(100)-oriented Bi2 Ga3 P1 surface [Imm2, No. 44], slab thickness = 8.5 Å | r2SCAN+SOC | electron affinity: 3.77 eV
Al2 As1 B1 Ga3 Sb5 [Cm, No. 8] | RPBE (remark: doubtful: it includes the strain energy of another functional's geometry) | energy of mixing from Ga3Al3AsSb5 and Ga3B3AsSb5 in the P1 structure: 14.44 meV/atom
TaNbP2 [Pc] | PBEsol | energy of formation: -1.07 eV/atom
Zr2CN [R-3m] | PBE | density of states within about 0.2 eV of the Fermi level: 0.258 states/eV per atom | mean Fermi velocity: 8.029 10⁵ m/s
Cl2 Fe1 H4 O2 [C2/m, No. 12] | MS2 | largest spin moment on one atom: 3.648 μB
AgInS2 [R-3m], (11-20) surface, 5.7 Å film | PBE | work function: 4.63 eV
N2 Ti1 Zr1 [R3̄m, No. 166], Nᵢ×, 28-atom supercell | PBEsol | density of states within about 0.4 eV of the Fermi level: 0.347 states/eV per atom
Nb1 Ta1 [Cmmm, No. 65] | PET-MAD-S 1.6 (machine-learned potential) | energy of formation: 0.00 eV/atom
(0001)-oriented Au2 Cu1 surface [P3̄m1, No. 164], slab thickness = 13.3 Å | EAM (force field) | surface energy: 1.19 J/m2
KLi4TaO5 [P-1] | PBEsol | density: 4.579 g/cm³ | mean distance to the nearest neighbour: 1.989 Å | lattice constant a: 5.783 Å | lattice constant b: 5.892 Å | lattice constant c: 8.149 Å | mean distance from Ta to its 5 nearest neighbours: 1.971 Å
C3 N3 Nb4 Ta2 [P3m1, No. 156] | PBEsol | density of states within about 0.4 eV of the Fermi level: 0.392 states/eV per atom
Hf1 Se3 Sn1 Te1 [P3m1, No. 156] | PBE+D3(BJ) | elastic constant C33: 40.25 GPa | elastic constant C44: 11.58 GPa
Ta3CN2 [Amm2], (010) surface, 18.3 Å film | PBEsol | density of states within about 0.2 eV of the Fermi level: 0.353 states/eV per atom
(110)-oriented aluminium nitride surface [F4̄3m, No. 216], slab thickness = 9.3 Å | r2SCAN | electron affinity: 2.72 eV; vs expt.: AlN (P63mc): electron affinity 1.9 eV
(101̄0)-oriented hafnium(III) nitride surface [P6₃/mmc, No. 194], slab thickness = 5.4 Å | PBE (remark: doubtful: it includes the strain energy of another functional's geometry) | surface energy: 2.12 J/m2
(110)-oriented C5 Hf6 surface [C2/m, No. 12], slab thickness = 9.3 Å | PBEsol | work function: 2.90 eV
In4AlP3As2 [R3m] | PBE | hole mass (harmonic mean over directions): 0.143 m_e
(112̄0)-oriented Co3 Ge2 surface [P6̄m2, No. 187], slab thickness = 5.8 Å | PBEsol | net moment: 0.55 μB/atom
CrB-type ThIr, Ga(Ir), 1/12 substitution | PBEsol (remark: doubtful: the average over energy may be far from the value at the Fermi level itself, and can even change the other way) | density of states within about 0.4 eV of the Fermi level: 0.617 states/eV per atom
(0001)-oriented hcp elemental cadmium surface, slab thickness = 13.2 Å | PBEsol | density of states within about 0.2 eV of the Fermi level: 0.216 states/eV per atom
Se1 Te1 Zr1, 2D slab | RPBE | work function: 4.76 eV
tetragonal lanthanum carbide | r2SCAN | density of states within about 0.2 eV of the Fermi level: 0.314 states/eV per atom | mean Fermi velocity: 7.751 10⁵ m/s
Mg1 Sn1 Te4 Ti1 [R3m, No. 160] | rev-vdW-DF2 (remark: doubtful: it includes the strain energy of another functional's geometry) | energy of formation: -0.49 eV/atom
H2 Li1 N1 [C2, No. 5], Va(H)× (site 1 of 2), 32-atom supercell | PBE | net spin moment of the cell: 1 μB
cadmium metastannate [R32, No. 155] | PBEsol | elastic constant C13: 101.9 GPa | elastic constant C33: 201.5 GPa | elastic constant C44: 48.77 GPa
Hg1 Y2 Zn1 [Fm3̄m, No. 225] | revPBE | density of states within about 0.4 eV of the Fermi level: 0.910 states/eV per atom
Al3 Au2 Co2 In3 [Pm, No. 6] | PBE | lattice constant a: 5.386 Å | lattice constant b: 4.332 Å | lattice constant c: 7.732 Å | density: 8.628 g/cm³ | mean distance to the nearest neighbour: 2.564 Å | β of the conventional cell: 90.63 °
C5 Si4 Sn1 [P3m1, No. 156], Va(C)× (site 4 of 5), 30-atom supercell | PW91 (remark: doubtful) | net spin moment of the cell: 0.126 μB | largest spin moment on one atom: 0.034 μB
TiO2 [Pnma], (001) surface, 4.5 Å film | PBE | surface energy: 0.74 J/m2; vs expt.: TiO2 (rutile, P42/mnm): mean surface energy 2.2 J/m² (anhydrous surface)
CoCu2 [P-3m1] | EAM (force field) | volume: 11.6 Å³/atom
cobalt metal, (111) slab, around 8 Å in thickness | PBEsol | net moment: 1.68 μB/atom
vacancy-ordered double perovskite rubidium chloroplatinate | PBEsol | density: 3.981 g/cm³ | mean distance to the nearest neighbour: 2.581 Å | lattice constant a: 9.884 Å | mean distance from Rb to its 12 nearest neighbours: 3.498 Å; vs expt.: density 3.86 g/cm³, a = 9.9 Å (K2PtCl6 type (J1_1))